lone Ni adatom on 1.5% biaxially compressed Cu(110) by PBEsol (remark: not checked against measurements) → hopping diffusion barrier in the second easiest direction 1.814 eV, barrier for exchange with a surface atom 0.308 eV